Computed values

## BaCaSiS4 [P21/m]
AM05 results
remark: doubtful: it includes the strain energy of another functional's geometry
E_f: -1.56 eV atom⁻¹

## PtSSe [P-3m1]
DFT-LDA results
remark: doubtful: it relaxed to a cell whose proportions differ from the given one's by over 8%
E_f: -0.47 eV atom⁻¹

## Be4S3O [P-43m]
HSE06 hybrid DFT results
E_f: -1.42 eV atom⁻¹

## SnLaKF6 [P3]
r2SCAN meta-GGA results
E_f: -3.46 eV atom⁻¹

## ordered InP0.25Sb0.75 [P-4m2]
r2SCAN meta-GGA results
E_f: -0.24 eV atom⁻¹

## Pt6Al2B [Fm-3m]
TM results
remark: doubtful: it includes the strain energy of another functional's geometry
E_f: -0.53 eV atom⁻¹

## Rb2CaThO4 [P2/m]
MACE-MPA-0 (machine-learned potential) results
E_f: -2.76 eV atom⁻¹

## ordered CaHf0.5Zr0.5SbP [P2/m]
LAK results
remark: doubtful: it includes the strain energy of another functional's geometry
E_f: -0.95 eV atom⁻¹

## WTa2GeSi5 [C2]
HSE06 hybrid DFT results
remark: doubtful: it includes the strain energy of another functional's geometry
E_f: -0.39 eV atom⁻¹

## GaInBAs3 [Cm]
RPA@r2SCAN results
E_f: -0.15 eV atom⁻¹

## Ga2B2N2SbAs [Cm]
r2SCAN+SOC results
E_f: -0.11 eV atom⁻¹

## InCu2AgSe4 [I-42m]
vdW-DF3-opt2 results
remark: doubtful: it includes the strain energy of another functional's geometry
E_f: -0.21 eV atom⁻¹